β-Si3N4(0001) with 6.0 NH2 and 6.0 NH per nm², etch step (*N)2SiF2 + NH3(g) → (*N)SiF2(NH2) + *NH (NH3 breaking the Si-N back bond; once the site has reacted with 1 HF; the site also has a dative bond to *NH2), 1.50 nm² cell by r2SCAN+rVV10 (remark: not checked against measurements; other bonds change too) → energy of reaction, separated reactants to product -0.62 eV, energy of reaction at the most stable site found, referenced to the separated reactants -0.67 eV
gaseous IrCl3(NH2)⁻, triplet, anion of: amidotrichloroiridium by ωB97X-D3(BJ) (remark: a ground state's spin is unsure) → maximum Cl–Ir–N valence angle 180 degrees
4H-SiC, point defect Pd_Si, in its lowest form at each charge by HSE06 (remark: not checked against measurements) → hydrostatic strain-induced shift in formation energy for charge state q = 0 at ΔV/V = -1.5% 138 meV, hydrostatic strain-induced shift in formation energy for charge state q = 0 at ΔV/V = +1.5% -134 meV, formation enthalpy change of the defect in charge state 0 with -2% equibiaxial strain in the (001) plane 244 meV, formation enthalpy change of the defect in charge state 0 with +2% equibiaxial strain in the (001) plane -260 meV, E_form(ε = -1%) − E_form(ε = 0), uniaxial σ ∥ [100], q = 0, lowest-energy orientation 1 meV, E_form(ε = +1%) − E_form(ε = 0), uniaxial σ ∥ [100], q = 0, lowest-energy orientation -98 meV
ligand substitution [Pt(H2O)4]²⁺ + C2H2N3⁻ ⇄ [Pt(C2H3N3)(OH)(H2O)2]⁺ + H2O in aqueous medium, ligand, in any protonation state: 1,2,4-triazole by PBE0-D3(BJ)/SMD//B3LYP-D4 with 12 explicit outer waters (remark: the same calculation in ωB97M-V/SMD missed its lab check; the method's mean absolute error on like measurements is 2.2 log units) → binding constant expressed as log10 K at 25 °C 18.8
P–Mn pair (neutral atoms, isolated), lowest electronic state found, classical scattering by the repulsive part of the potential, Mn striking P at rest, by laboratory energy by scalar-relativistic r2SCAN (remark: not checked against measurements) → elastic stopping cross section at 277 eV 381 eV Å², elastic stopping cross section at 832 eV 689 eV Å², elastic stopping cross section at 2774 eV 1110 eV Å², elastic stopping cross section at 8321 eV 1520 eV Å²
a-InGaZnO (In:Ga:Zn = 2:1:1), O atom (bonded to 3 In; 3.13 Å from the defect) at an O vacancy (charge +2; the missing O was bonded to 3 In and 1 Zn; nearest metals Zn at 2.1 Å, In at 2.2 Å, In at 2.8 Å, In at 2.9 Å and Ga at 3.1 Å) by HSE06 on r2SCAN geometries (remark: such values missed their lab check; a learned potential made the glass; includes a lasting rearrangement of the glass) → ¹⁷O quadrupole coupling constant (C_Q) 4.31 MHz
2×1-reconstructed Si(001), otherwise H-terminated, reaction GeH3* + H* → GeH2* + H2(g) (elimination from an adsorbed fragment; the group's H leaves with the other site's H, and its Ge atom bonds to that site) at the two atoms of one dimer (Si-GeH3 and Si-H), 2.36 nm² cell by r2SCAN+rVV10 → zero-point vibrational contribution to the energy of reaction to the separated products -0.15 eV
uncovered (110) face of molybdenum, Cl atom (bonded to 3 Mo of the surface; one of 2 alike) of reacted BCl3 (split into BCl (on Mo) and 2 × Cl (on Mo)), coverage 0.89 per nm² by RPBE ΔSCF on r2SCAN+rVV10 geometries (remark: its lab check passed, but had no case like this; other products may be lower) → BE(Cl 2p3/2) relative to the Fermi edge with single-line experimental calibration 199.40 eV
TiCl2* + H* → TiCl* + HCl* on Al-terminated Al3Ti(110) by rev-vdW-DF2 → dTS(Ti-Cl), breaking bond 3.89 Å, Cl-H bond length in the transition state (forming bond) 1.32 Å, transition-state imaginary-mode wavenumber with immobile slab atoms, sign dropped 29 1/cm, q_Bader(ads) at the TS 0.34 e, change in forward activation energy on including zero-point energy -0.02 eV
amorphous InGaZnO4 with a low mass density of 5.53 g cm⁻³, O atom (of those within 4 Å) whose 1s level changes most at interstitial H (charge -1) by r2SCAN (remark: such values missed their lab check; a learned potential made the glass; some sites include a lasting rearrangement of the glass; most sites probably have a lower form) → ¹⁷O NMR quadrupolar coupling magnitude abs(C_Q), averaged over 31 sites 3.58 MHz, smallest absolute ¹⁷O quadrupole coupling constant C_Q among 31 sites 0.56 MHz, maximum absolute nuclear quadrupole coupling constant C_Q of oxygen-17 among 31 sites 5.94 MHz, 1σ scatter of absolute ¹⁷O C_Q values over 31 sites 1.35 MHz, mean magnitude of the ¹⁷O quadrupolar coupling constant C_Q over the 3 sites coordinated by 1 Ga and 2 Zn 4.62 MHz, mean magnitude of the ¹⁷O quadrupolar coupling constant C_Q over the 4 sites coordinated by 2 In and 1 Ga 4.91 MHz
uncovered (0001) face of ruthenium, surface Ru atom (bonded to 9 Ru, and to N of the adsorbate; 0.1 Å above the adsorbate-free surface's top heavy atom) beside intact adsorbed SiMe3(NEt2), coverage 0.99 per nm² by PBEsol ΔSCF on r2SCAN+rVV10 geometries (remark: its lab check passed, but had no case like this) → BE(Ru 3d5/2) relative to the Fermi edge with single-line experimental calibration 279.75 eV, Ru 3d5/2 BE shift from the substrate signal -0.24 eV
C-type Y2O3, point defect H_i, in its lowest form at each charge by HSE06 (remark: not checked against measurements) → variation in defect formation energy with Fermi level at the top of the valence band, charge state -1, isotropic volume change of -1.5% 51 meV, variation in defect formation energy with Fermi level at the top of the valence band, charge state -1, isotropic volume change of +1.5% -50 meV, formation energy relative to the unstrained crystal at -2% biaxial strain in the (001) plane, most stable orientation, defect charge -1, Fermi energy at the valence band edge 56 meV, formation energy relative to the unstrained crystal at +2% biaxial strain in the (001) plane, most stable orientation, defect charge -1, Fermi energy at the valence band edge -104 meV, strain-induced shift in formation energy for the lowest-energy defect orientation, uniaxial stress along [110], -1% strain, q = -1, EF = E_VBM 2 meV, strain-induced shift in formation energy for the lowest-energy defect orientation, uniaxial stress along [110], +1% strain, q = -1, EF = E_VBM -28 meV
reaction InH3(OH2)(g) → InH2(OH2)(g) + H(g) by r2SCAN-D4//ωB97X-D3(BJ) (remark: not checked against measurements) → bond strength (BDE, 0 K) 3.00 eV
clean CoSi2(111) surface with Si–Co–Si trilayer termination, N atom (in C8H24N4Ta; bonded to 2 C and Ta; one of 3 alike) of reacted Ta(NMe2)5 (split into C8H24N4Ta (on Co and Si) and C2H6N (on Si)), coverage 0.91 per nm² by RPBE ΔSCF on r2SCAN+rVV10 geometries (remark: not checked against measurements; other products may be lower) → N 1s binding energy plus the adsorbate-free surface's work function, minus the mean 1s binding energy of the inequivalent N atoms bonded to 2 C and Ta in gas-phase Ta(NMe2)5 0.29 eV
Rh (space group Fm-3m), unsupported 0.76-nm-thick nanosheet with (100) faces, made, 4 atomic layers, with 6.9 F atoms/nm² adsorbed in an ordered layer on the top face, 300 K, current along [011], by projection on atomic spheres by r2SCAN (remark: magnetic here, unlike the bulk, perhaps spuriously; functionals differ widely on its moments) → relative contribution of adsorbed fluorine to the ballistic conductance 1.3 %, relative contribution of atomic layer 1 from the top to the ballistic conductance 25.3 %, relative contribution of atomic layer 2 from the top to the ballistic conductance 21.5 %, relative contribution of atomic layer 3 from the top to the ballistic conductance 23.3 %, relative contribution of atomic layer 4 from the top to the ballistic conductance 28.7 %
clean (110) facet of W, reaction HfCl4 → HfCl3* + Cl* at a full inhibitor layer of butylphosphonic acid (bound by BuPO3H2 → PC4H10O3* + ½ H2; 5.4 per nm²), less one molecule per cell,, 1.48 nm² cell, gas at 10 Pa by transition-state theory on r2SCAN+rVV10 (remark: not checked against measurements; from a constrained structure, not a true saddle; the inhibitors move aside, over an unknown barrier; the reference layer relaxed to a lower form; the top may be a constrained point on the way into the layer; with estimated vibrations) → Arrhenius activation energy of the reaction from the adsorbed state at 250 °C 0.83 eV, log10 A (s⁻¹), reaction from the adsorbed state, 250 °C 12.1, base-10 logarithm of the unimolecular rate constant from the adsorbed state in s⁻¹ at 250 °C 4.0, log10 of the reverse rate constant in s⁻¹ at 250 °C 2.4, log10 of the forward rate per site in s⁻¹ at 250 °C, ignoring the reverse reaction -4.3
hydroxylated β-Ga2O3(010), with 5.8 terminal OH and 5.8 bridging OH per nm², after replacing 5.8 OH per nm² by Cl, removal of one surface atom as GaCl3(g), 1.37 nm² cell by rev-vdW-DF2//r2SCAN+rVV10 (remark: not checked against measurements; an upper bound) → energy required for removal at the least strongly held site found, any ligands being taken from the surface 3.06 eV
polar Pca2₁ ZrO2 with cation-site La and anion-site F fractions of 3.12% and 1.56% respectively, stress-free, one quasi-random Zr31LaO63F cell, single domain, axis 1 the long one and 3 along the polarization as counted from fluorite by LDA (remark: not checked against measurements) → piezoelectric stress constant e33 -1.82 C/m2, piezoelectric stress constant e31 -1.24 C/m2, piezoelectric stress constant e32 -1.66 C/m2, piezoelectric stress constant e15 -0.19 C/m2, piezoelectric stress constant e24 0.79 C/m2
binding of Cl⁻ to [FeCl(H2O)5]²⁺ in aqueous solution to form [FeCl2(H2O)4]⁺ and H2O by PBE0-D3(BJ)/SMD//B3LYP-D4 with no outer waters (remark: the same calculation in ωB97M-V/SMD missed its lab check; the method's mean absolute error on like measurements is 8.8 log units) → binding constant expressed as log10 K at 25 °C 12.3
short-circuited V(110)/Hf0.5Zr0.5O2(001)/V(110) capacitor with a polar Pca2_1 film, 8 cation planes thick, ordered alloy, bcc V strained to fit the film, abrupt single-domain model, polarization counted from cubic fluorite by spin-polarized r2SCAN+rVV10 on geometries relaxed without spin (remark: the same calculation in HSE06 missed its lab check) → n-type Schottky barrier with polarisation pointing away from the interface 1.06 eV, conduction-band offset from the electrode Fermi level (P toward the interface) 0.55 eV, hole barrier Φh at the interface with negative bound polarization charge 3.54 eV, Schottky barrier for holes ΦBp (P toward the contact) 4.06 eV
wurtzite AlN doped with 25% In on the cation sites, with the dopants aligned in continuous columns along the c axis, stress-free, Al36In12N48 cell by HSE06 (remark: not checked against measurements) → a-axis length 3.209 Å, lattice constant c 5.150 Å
hcp/bcc Re(0001)/W(110) heterointerface, listed from the bottom up, matched at 15:14 surface cells, strained by up to 0.7%, each crystal's close-packed rows turned from the last one's by 11° by PBEsol (remark: the same calculation in r2SCAN missed its lab check; an idealized interface) → W_adh, W on Re 5.41 J/m^2
an isolated pair of neutral V and Fe atoms, lowest electronic state found, the interaction energy over the bare nuclei's repulsion by scalar-relativistic r2SCAN (remark: not checked against measurements) → screening function Φ(R = 0.5 Å) 0.0616, screening function Φ(R = 0.6 Å) 0.0369, screening function Φ(R = 0.7 Å) 0.0226
α-Al2O3 (space group R-3c), point defect Cd_Al, charge -1 by PBEsol → on-site IFC of Cd (softest axis) 10.9 eV/Å², on-site force constant of Cd along the intermediate principal axis 23.7 eV/Å², on-site spring constant k_max of cadmium in the direction of greatest stiffness 23.7 eV/Å²